DFT results

TM predicts that Zr4SiGe (I422) has a computed band gap of 0.00 eV.
evGW0@r²SCAN gives AgCa2O6I (No. 146) (uniaxial strain ∥ [1-100]: +4.5%) a computed smallest direct gap of 3.773 eV.
PBEsol gives MgPd3Au2 (P-3m1) a computed band gap of 0.00 eV.
HSE06 gives Sn2Ag (No. 225) ((111) in-plane biaxial strain of +0.8%) a lowest optical phonon at the zone centre (negative if imaginary) of 82.48 cm⁻¹.